First-principles data

r2SCAN+rVV10 run on ferroelectric orthorhombic (Pca2_1) Hf0.5Zr0.5O2(111) sandwiched between short-circuited Pt(111) electrodes, 6 cation planes thick, ordered alloy, fcc Pt strained to fit the film, abrupt single-domain model, polarization counted from cubic fluorite, with 1/2 O removed and 1/2 N added for each outermost cation at its top interface, polarized toward the top interface, at the interface that the polarization points toward (remark: not checked against measurements; an electrode reconstructed) finished: areal density of contacts between nitrogen in the film and platinum in the electrode = 8.8 per nm², shortest N(film)–Pt(electrode) distance = 2.07 Å, average contact length d_avg from nitrogen in the film to platinum in the electrode = 2.09 Å, areal density of contacts between oxygen in the film and platinum in the electrode = 2.2 per nm², shortest O(film)–Pt(electrode) distance = 2.08 Å, average contact length d_avg from oxygen in the film to platinum in the electrode = 2.08 Å